Ta (elemental tantalum) (Fd-3m) by r2SCAN+SOC -> density of states within about 0.2 eV of the Fermi level 1.038 states/eV per atom
Ru₂MoAl₃ (P4/mmm), on the lattice of Ti3MoRu2 by DFT-LDA -> density of states within about 0.2 eV of the Fermi level 0.781 states/eV per atom
1T-PdSe2 (P-3m1), +2.4% shear strain between [0001] and [1-100] by r²SCAN -> density of states within about 0.2 eV of the Fermi level 0.374 states/eV per atom, mean Fermi velocity 4.994 10⁵ m/s, energy relative to the unstrained cell 0.576 meV/atom, shear stress 0.345 GPa
WNi7 (P-6m2), +3% uniaxial strain along [1-100], other dimensions held by r²SCAN -> density of states within about 0.2 eV of the Fermi level 0.961 states/eV per atom, energy relative to the unstrained cell 10.67 meV/atom, uniaxial stress, positive in tension 10.28 GPa
CuCd₅ (P4/mmm) by PBEsol+SOC -> density of states within about 0.2 eV of the Fermi level 0.363 states/eV per atom
Co₃WSi₅ (I-4m2), -0.8% biaxial strain in the (001) plane by HSE -> density of states within about 0.2 eV of the Fermi level 0.153 states/eV per atom, energy relative to the unstrained cell 1.821 meV/atom, mean in-plane stress, positive in tension -2.974 GPa
AuPtTi (I4mm) by DFT-LDA -> density of states within about 0.2 eV of the Fermi level 0.490 states/eV per atom, mean Fermi velocity 3.921 10⁵ m/s
AlGaSb₂ (Cm) by AM05 (remark: doubtful: it relaxed to a cell whose proportions differ from the given one's by over 8%) -> density of states within about 0.2 eV of the Fermi level 0.349 states/eV per atom, mean Fermi velocity 9.935 10⁵ m/s